Calculated properties

gas-phase reaction SiCl3(acac) → SiCl2(acac) + Cl, acac: acetylacetonato | PBE0-D3(BJ) | reactant Si-Cl distance to the leaving group: 2.116 Å | total Wiberg-Mayer bond order to the leaving ligand: 0.76 | relaxed force constant of the cleaved bond, before cleavage: 197 N/m | net charge on the dissociating ligand in the undissociated reactant from Bader analysis: -0.76 e | vertical bond dissociation energy, electronic energy only: 446 kJ/mol
the gas-phase reaction SiMe2Cl2 → SiMe2Cl + Cl | PBE0-D3(BJ) | reactant Si-Cl distance to the leaving group: 2.060 Å | total Wiberg-Mayer bond order to the leaving ligand: 0.88 | relaxed force constant of the cleaved bond, before cleavage: 267 N/m | net charge on the dissociating ligand in the undissociated reactant from Bader analysis: -0.78 e | vertical bond dissociation energy, electronic energy only: 478 kJ/mol
gas-phase reaction SiCl3(OSiH3) → SiCl2(OSiH3) + Cl | PBE0-D3(BJ) | reactant Si-Cl distance to the leaving group: 2.029 Å | total Wiberg-Mayer bond order to the leaving ligand: 0.89 | relaxed force constant of the cleaved bond, before cleavage: 296 N/m | net charge on the dissociating ligand in the undissociated reactant from Bader analysis: -0.75 e | vertical bond dissociation energy, electronic energy only: 466 kJ/mol
gas-phase reaction Si2Cl6 → Si(SiCl3)Cl2 + Cl | PBE0-D3(BJ) | reactant Si-Cl distance to the leaving group: 2.032 Å | total Wiberg-Mayer bond order to the leaving ligand: 0.90 | relaxed force constant of the cleaved bond, before cleavage: 293 N/m | net charge on the dissociating ligand in the undissociated reactant from Bader analysis: -0.74 e | vertical bond dissociation energy, electronic energy only: 444 kJ/mol